Calculated properties

Compound & System & Theory & Remark & Result \\
\hline
a-HfO2 with an OH site density of 6.7 sites/nm² & reaction [C2H5S]* + HfCp(NMe2)3 → NMe2* + [C2H5S]Hf(C5H5)(NMe2)2 (HfCp(NMe2)3 = (cyclopentadienyl)tris(dimethylamido)hafnium) at a full inhibitor layer of ethanethiol (bound by EtSH + OH* → C2H5S* + H2O; 3.3 per nm²), less one molecule per cell,, 1.19 nm² cell & r2SCAN+rVV10 & not checked against measurements; a lower path may exist; from a constrained structure, not a true saddle; one patch of a glass that a learned potential made; the products lie above the transition state & ETS − E(separated reactants) -0.21 eV \\
bare molybdenum(110) & reaction MoO2Cl2 → MoO2Cl* + Cl* at a full inhibitor layer of 1,2,4-triazole (bound by triazole → C2H3N3*; 2.6 per nm²), 1.54 nm² cell & rev-vdW-DF2//r2SCAN+rVV10 & not checked against measurements & ETS − E(separated reactants) -1.17 eV; surface reaction barrier starting from the adsorbed state 1.29 eV; reaction energy from the separated reactants to the adsorbed products -2.65 eV \\
a-SiO2 with an OH site density of 4.1 sites/nm² & reaction O-H* + RuO4 → O-RuO3(OH)* at a full inhibitor layer of (dimethylamino)trimethylsilane (bound by SiMe3(NMe2) + H* → SiC3H9* + C2H7N; 2.8 per nm²), less one molecule per cell,, 1.45 nm² cell & r2SCAN+rVV10 & not checked against measurements; one patch of a glass that a learned potential made; the slab has a lower form & ETS − E(separated reactants) 0.98 eV; surface reaction barrier starting from the adsorbed state 1.47 eV; transition-state destabilization by the inhibitor (positive if raised), inhibited minus uninhibited surface at their respective best sites 0.34 eV; reaction energy from the separated reactants to the adsorbed products 0.64 eV \\
a-Si3N4 surface bearing 4.3 NH2 groups and 4.3 NH groups per nm² & reaction N-H* + HfCl4 → N-HfCl3* + HCl at a full inhibitor layer of acetic acid (bound by AcOH + NH2* → C2H3O2* + NH3; 4.3 per nm²), less one molecule per cell,, 1.16 nm² cell & HSE06-D3(BJ)//r2SCAN+rVV10 & not checked against measurements; its edge-sharing tetrahedra may be unusually reactive; one patch of a glass that a learned potential made; the slab has a lower form & ETS − E(separated reactants) -0.63 eV; surface reaction barrier starting from the adsorbed state 1.59 eV; transition-state destabilization by the inhibitor (positive if raised), inhibited minus uninhibited surface at their respective best sites 0.87 eV; reaction energy from the separated reactants to the adsorbed products -0.82 eV; E(separated products) − E(separated reactants) -0.74 eV \\
a-SiN:H ([H] = 20 at.%, cell composition Si44N62H26) & reaction Si-N + NH3 → Si-NH2 + H-N of one molecule with one Si-N bond, at one 1.71 Å bond picked as typical, with the attacked Si bonded to 4 N, and the leaving N to 3 Si at angles of 111° and 131° to the bond & rev-vdW-DF2 on r2SCAN+rVV10 geometries & barely checked against measurements; the glass is a bond-switching model; probably about 0.2 eV too low, to judge by coupled cluster on molecules; the attacked bond doesn't fully break & energy of the transition state with respect to the separated reactants (free molecule and glass) 3.23 eV; reaction barrier measured from the molecule's most stable state beside the bond 2.14 eV \\
bare platinum(111) & reaction Hf(NMe2)4 → C8H23HfN4* + H* (by C-H scission; Hf(NMe2)4 = tetrakis(dimethylamido)hafnium) at a full inhibitor layer of bis(dimethylamino)dimethylsilane (bound by SiMe2(NMe2)2 → SiC6H17N2* + ½ H2; 1.2 per nm²), less one molecule per cell,, 1.67 nm² cell & rev-vdW-DF2//r2SCAN+rVV10 & not checked against measurements & ETS − E(separated reactants) -1.67 eV; surface reaction barrier starting from the adsorbed state 0.98 eV; transition-state destabilization by the inhibitor (positive if raised), inhibited minus uninhibited surface at their respective best sites 1.10 eV; reaction energy from the separated reactants to the adsorbed products -2.72 eV \\
bare ruthenium(0001) & reaction AlMe2(OiPr) → AlMe(OiPr)* + Me* (AlMe2(OiPr) = isopropoxodimethylaluminium) at a full inhibitor layer of (dimethylamino)trimethylsilane (bound by SiMe3(NMe2) → SiC5H14N* + ½ H2; 1.9 per nm²), 1.57 nm² cell & optB88-vdW//r2SCAN+rVV10 & not checked against measurements; the inhibitors move aside, over an unknown barrier; the top may be a constrained point on the way into the layer & ETS − E(separated reactants) -0.07 eV \\
bare TiN(100) & reaction RuO4 → RuO3* + O* at a full inhibitor layer of trichloro(propyl)silane (bound by Si(nPr)Cl3 → SiC3H7Cl2* + Cl*; 1.7 per nm²), 1.78 nm² cell & r2SCAN+rVV10 & not checked against measurements; its electronic state is in doubt & ETS − E(separated reactants) -4.49 eV; surface reaction barrier starting from the adsorbed state 1.78 eV; transition-state destabilization by the inhibitor (positive if raised), inhibited minus uninhibited surface at their respective best sites 2.49 eV; reaction energy from the separated reactants to the adsorbed products -4.96 eV \\
hydroxylated monoclinic ZrO2(-111), with 4.5 bridging OH per nm² & reaction O-H* + Hf(NMe2)4 → O-Hf(NMe2)3* + HNMe2 (Hf(NMe2)4 = tetrakis(dimethylamido)hafnium), 1.33 nm² cell & ωB97M-V//r2SCAN+rVV10 & r2SCAN+rVV10 missed its lab check on barriers & ETS − E(separated reactants) -2.64 eV \\
bare tungsten(110) & reaction Hf(NMe2)4 → C8H23HfN4* + H* (by C-H scission; Hf(NMe2)4 = tetrakis(dimethylamido)hafnium) at a full inhibitor layer of HCOOH (bound by HCOOH → CHO2* + ½ H2; 7.4 per nm²), less one molecule per cell,, 1.48 nm² cell & rev-vdW-DF2//r2SCAN+rVV10 & not checked against measurements & ETS − E(separated reactants) 0.34 eV; surface reaction barrier starting from the adsorbed state 1.08 eV; transition-state destabilization by the inhibitor (positive if raised), inhibited minus uninhibited surface at their respective best sites 3.38 eV; reaction energy from the separated reactants to the adsorbed products 0.11 eV \\
amorphous Ta2O5 with 4.7 OH per nm² & reaction O-[C3H9Si]* + MoO2Cl2 → O-MoOCl2(O[C3H9Si])* at a full inhibitor layer of (dimethylamino)trimethylsilane (bound by SiMe3(NMe2) + H* → SiC3H9* + C2H7N; 3.9 per nm²), 1.27 nm² cell & r2SCAN+rVV10 & not checked against measurements; one patch of a glass that a learned potential made; the slab has a lower form & ETS − E(separated reactants) 1.87 eV; surface reaction barrier starting from the adsorbed state 2.27 eV; reaction energy from the separated reactants to the adsorbed products 0.31 eV \\
bare copper(111) & reaction Ru(EtCp)2 → C14H17Ru* + H* (by C-H scission; Ru(EtCp)2 = bis(ethylcyclopentadienyl)ruthenium) at a full inhibitor layer of iodoethane (bound by EtI → C2H5* + I*; 2.7 per nm²), 1.48 nm² cell & optB88-vdW//r2SCAN+rVV10 & not checked against measurements & ETS − E(separated reactants) 1.11 eV; surface reaction barrier starting from the adsorbed state 2.00 eV; transition-state destabilization by the inhibitor (positive if raised), inhibited minus uninhibited surface at their respective best sites 0.94 eV; reaction energy from the separated reactants to the adsorbed products 0.78 eV \\
a-Al2O3 with an OH site density of 7.2 sites/nm² & reaction [C6H13S]* + Mo(CO)6 → [C6H13S]Mo(CO)5* + CO at a full inhibitor layer of hexanethiol (bound by HexSH + OH* → C6H13S* + H2O; 4.5 per nm²), less one molecule per cell,, 1.11 nm² cell & HSE06-D3(BJ)//r2SCAN+rVV10 & not checked against measurements; one patch of a glass that a learned potential made; the slab has a lower form & ETS − E(separated reactants) 1.88 eV; surface reaction barrier starting from the adsorbed state 2.46 eV; reaction energy from the separated reactants to the adsorbed products 0.84 eV; E(separated products) − E(separated reactants) 0.85 eV \\
clean C54-TiSi2(001) & reaction C3H9Si* + H2 → C3H10Si + H* at a full inhibitor layer of (dimethylamino)trimethylsilane (bound by SiMe3(NMe2) → SiC3H9* + C2H6N*; 1.3 per nm²), 1.57 nm² cell & optB88-vdW//r2SCAN+rVV10 & r2SCAN+rVV10 missed its lab check on layers' densities and losses; a higher saddle may lie on the way; the slab has a lower form & ETS − E(separated reactants) 0.33 eV \\
OSG (SiCOH) with two methyl groups per three Si atoms (modeled as Si27C18O45H54) & reaction Si-CH3 + H2O → Si-OH + CH4 of one molecule with one Si-CH3 bond, at one 1.84 Å bond picked as typical, with the attacked Si bonded to 3 O and 1 C, and the leaving C to 3 H and 1 Si at angles of 110°, 111° and 111° to the bond & PBE0-D3(BJ) on r2SCAN+rVV10 geometries & barely checked against measurements; the glass is a bond-switching model; probably about 0.2 eV too low, to judge by coupled cluster on molecules & energy of the transition state with respect to the separated reactants (free molecule and glass) 1.84 eV; reaction barrier measured from the molecule's most stable state beside the bond 2.20 eV \\
P-doped amorphous SiO2 (PSG) with eight Si atoms for every P atom (simulation cell Si32P4O74) & reaction Si-O + H2O → Si-OH + H-O of one molecule with one Si-O bond, at one 1.62 Å bond picked as typical, with the attacked Si bonded to 4 O, and the leaving O to 2 Si at an angle of 148° to the bond & PBE0-D3(BJ) on r2SCAN+rVV10 geometries & barely checked against measurements; the glass is a bond-switching model; probably about 0.2 eV too low, to judge by coupled cluster on molecules & energy of the transition state with respect to the separated reactants (free molecule and glass) 1.58 eV; reaction barrier measured from the molecule's most stable state beside the bond 1.70 eV \\